Computed values

Crystal	Space group	System	Theory	Formation energy with the Fermi level at midgap [eV]
Bi1 O3 Y3	C2/m	tellurium-on-bismuth substitution, in the growth environment that most promotes this defect	r2SCAN with HSE06 band edges	0.17